{"compound": "TiBr4 adsorbed on α-quartz SiO2(0001) with 9.7 × 10¹⁴ geminal silanols per cm²", "system": "molecularly adsorbed at 0.70 per nm²", "method": "rev-vdW-DF2//r²SCAN+rVV10", "remark": "the same calculation in r2SCAN+rVV10 missed its lab check", "ΔE_ads (negative means binding) [eV]": -0.44}
{"compound": "dicobalt hexacarbonyl tert-butylacetylene adsorbed on Si(100)-(2×1), with one OH and one H on each dimer, and every OH on the same side of the row", "system": "molecularly adsorbed at 0.42 per nm²", "method": "rev-vdW-DF2//r²SCAN+rVV10", "remark": "not checked against measurements", "ΔE_ads (negative means binding) [eV]": -0.70}
{"compound": "SiI4 on an a-Al2O3 surface with an OH density of 7.2 nm⁻²", "system": "molecularly adsorbed at 0.90 per nm²", "method": "HSE06-D3//r²SCAN+rVV10", "remark": "not checked against measurements; one small patch, and a learned potential made the glass; the surface is metastable, as it has a lower form; at best metastable, as a reacted form is lower in r2SCAN+rVV10", "ΔE_ads (negative means binding) [eV]": -1.10}